DFT results

KLaCl4 (space group R-3m), neutral vacant Cl site (Va_Cl) (10-fold site), calculated in a cell of 24 atoms; DFT-PBE; mean outward relaxation of the nearest neighbours around the defect -0.098 Å; largest host-atom relaxation distance 0.233 Å
Mo6PtAl (space group Pm-3), neutral vacant Mo site (Va_Mo), calculated in a cell of 32 atoms; DFT-PBEsol; mean outward relaxation of the nearest neighbours around the defect -0.016 Å; largest host-atom relaxation distance 0.145 Å
MgZn2O3 (space group P3m1), neutral vacant O site (Va_O) (site 1 of 6), calculated in a cell of 36 atoms; DFT-PBEsol; mean outward relaxation of the nearest neighbours around the defect -0.087 Å; largest host-atom relaxation distance 0.305 Å
body-centered cubic elemental tantalum, neutral vacancy (Va_Ta), calculated in a cell of 32 atoms; DFT-PBEsol; mean outward relaxation of the nearest neighbours around the defect -0.149 Å; largest host-atom relaxation distance 0.149 Å
RhCuAl2 (space group P4/mmm), neutral Al vacancy, 32-atom cell; DFT-PBE; mean outward relaxation of the nearest neighbours around the defect -0.050 Å; largest host-atom relaxation distance 0.163 Å
CuAl3 (space group P-3m1), neutral vacant Al site (Va_Al) (next to 12 Al), calculated in a cell of 36 atoms; DFT-PBEsol; mean outward relaxation of the nearest neighbours around the defect -0.037 Å; largest host-atom relaxation distance 0.044 Å
GaB5As6 (space group Cm), neutral B vacancy (site 3 of 5), 36-atom cell; DFT-PBE; mean outward relaxation of the nearest neighbours around the defect -0.067 Å; largest host-atom relaxation distance 0.385 Å
Ba2LaCu2TaO8 (space group P4/mmm), neutral vacant Ba site (Va_Ba), calculated in a cell of 28 atoms; DFT-PBE; mean outward relaxation of the nearest neighbours around the defect 0.048 Å; largest host-atom relaxation distance 0.220 Å
dipalladium silicide (space group I4/mmm), neutral Si-on-Pd antisite defect (Si_Pd), 24-atom supercell at +1.5% (001) epitaxial strain; DFT-PBEsol; mean outward relaxation of the nearest neighbours around the defect -0.003 Å; largest host-atom relaxation distance 0.052 Å
ordered Mg0.5Hg0.5S (space group R3m), neutral vacant Mg site (Va_Mg), calculated in a cell of 28 atoms; DFT-PBEsol; mean outward relaxation of the nearest neighbours around the defect -0.086 Å; largest host-atom relaxation distance 0.216 Å
ordered Ga0.5Al0.5P (space group Pmn2_1), neutral P-on-Ga antisite defect (P_Ga), 32-atom supercell at +1.5% (001) epitaxial strain; DFT-PBEsol; mean outward relaxation of the nearest neighbours around the defect 0.038 Å; largest host-atom relaxation distance 0.065 Å
ZrPtSSe3 (space group P3m1), neutral S-on-Se antisite defect (S_Se) (site 2 of 3), calculated in a cell of 24 atoms; rev-vdW-DF2; mean outward relaxation of the nearest neighbours around the defect -0.026 Å; largest host-atom relaxation distance 0.027 Å
CdSnPAs (space group R3m), neutral vacant Sn site (Va_Sn), calculated in a cell of 28 atoms; DFT-PBEsol; mean outward relaxation of the nearest neighbours around the defect -0.741 Å; largest host-atom relaxation distance 2.431 Å
ScZnAlO4 (space group R3m), neutral Zn vacancy, 28-atom cell; DFT-PBEsol; mean outward relaxation of the nearest neighbours around the defect 0.150 Å; largest host-atom relaxation distance 0.158 Å
ordered Sc0.75Ga0.25N (space group P4/mmm), neutral Ga-on-Sc antisite defect (Ga_Sc) (site 2 of 2), calculated in a cell of 32 atoms; DFT-r2SCAN; mean outward relaxation of the nearest neighbours around the defect -0.016 Å; largest host-atom relaxation distance 0.032 Å
MoSi4C5 (space group P3m1), neutral Mo-on-Si antisite defect (Mo_Si) (site 2 of 4), calculated in a cell of 40 atoms; DFT-PBEsol; mean outward relaxation of the nearest neighbours around the defect 0.093 Å; largest host-atom relaxation distance 0.107 Å
Ge3Si5 (space group Amm2), neutral Si vacancy (next to 4 Si), under +4.5% of biaxial strain in the (001) plane, 32-atom cell; DFT-PBEsol; mean outward relaxation of the nearest neighbours around the defect -0.165 Å; largest host-atom relaxation distance 0.203 Å
ordered In0.4Al0.6P (space group Cm), neutral In-on-Al antisite defect (In_Al) (site 1 of 2), calculated in a cell of 30 atoms; DFT-PBEsol; mean outward relaxation of the nearest neighbours around the defect 0.137 Å; largest host-atom relaxation distance 0.148 Å
ordered In0.5Al0.5P0.5As0.5 (space group Pmm2), neutral As-on-P antisite defect (As_P), calculated in a cell of 32 atoms; DFT-PBE; mean outward relaxation of the nearest neighbours around the defect 0.068 Å; largest host-atom relaxation distance 0.076 Å
ordered ScGa0.5Al0.5O3 (space group R3), neutral Ga-on-Sc antisite defect (Ga_Sc) (site 1 of 2), calculated in a cell of 40 atoms; DFT-PBEsol; mean outward relaxation of the nearest neighbours around the defect -0.063 Å; largest host-atom relaxation distance 0.107 Å
Sn2SSe3 (space group P3m1), neutral S vacancy, 24-atom cell; PBE+D3(BJ); mean outward relaxation of the nearest neighbours around the defect 0.044 Å; largest host-atom relaxation distance 0.655 Å
CsCl-type IrAl, neutral vacant Al site (Va_Al), calculated in a cell of 64 atoms; DFT-r2SCAN; mean outward relaxation of the nearest neighbours around the defect 0.016 Å; largest host-atom relaxation distance 0.068 Å
willemite-II Si3N4 (space group I-43d), neutral Si vacancy, 28-atom cell; DFT-PBE; mean outward relaxation of the nearest neighbours around the defect 0.128 Å; largest host-atom relaxation distance 0.159 Å
TiMoS2Se2 (space group P3m1), neutral S vacancy (next to 3 Ti), 24-atom cell; PBE+D3(BJ); mean outward relaxation of the nearest neighbours around the defect 0.245 Å; largest host-atom relaxation distance 0.586 Å
L12 Ag3In, neutral In-on-Ag antisite defect (In_Ag), calculated in a cell of 32 atoms; DFT-PBE; mean outward relaxation of the nearest neighbours around the defect 0.038 Å; largest host-atom relaxation distance 0.084 Å
NbSi3C4 (space group R3m), neutral Si vacancy (site 1 of 3), 32-atom cell; DFT-r2SCAN; mean outward relaxation of the nearest neighbours around the defect 0.212 Å; largest host-atom relaxation distance 0.215 Å
Al2NP (space group P3m1), neutral P-on-Al antisite defect (P_Al) (3-fold site), calculated in a cell of 36 atoms; DFT-PBE; mean outward relaxation of the nearest neighbours around the defect 0.420 Å; largest host-atom relaxation distance 0.538 Å
ordered Ge0.25Si0.75O2 (space group P2/m), neutral vacant Si site (Va_Si) (site 2 of 2), calculated in a cell of 48 atoms; DFT-PBEsol; mean outward relaxation of the nearest neighbours around the defect 0.133 Å; largest host-atom relaxation distance 0.168 Å
carborundum (space group Imm2), neutral vacant Si site (Va_Si), 32-atom supercell at +2.25% (110) epitaxial strain; DFT-PBE; mean outward relaxation of the nearest neighbours around the defect 0.216 Å; largest host-atom relaxation distance 0.245 Å
ordered In0.4Ga0.2Al0.4As (space group Cm), neutral Ga-on-Al antisite defect (Ga_Al) (site 2 of 2), calculated in a cell of 30 atoms; DFT-PBEsol; mean outward relaxation of the nearest neighbours around the defect -0.001 Å; largest host-atom relaxation distance 0.004 Å
MoSSe (space group P-6m2), neutral S-on-Mo antisite (next to 6 Se), 24-atom cell; r2SCAN+D3(BJ); mean outward relaxation of the nearest neighbours around the defect 0.050 Å; largest host-atom relaxation distance 0.100 Å
TiSnS3Se (space group P3m1), neutral vacant S site (Va_S) (site 2 of 3), calculated in a cell of 24 atoms; PBE+D3(BJ); mean outward relaxation of the nearest neighbours around the defect -0.028 Å; largest host-atom relaxation distance 0.690 Å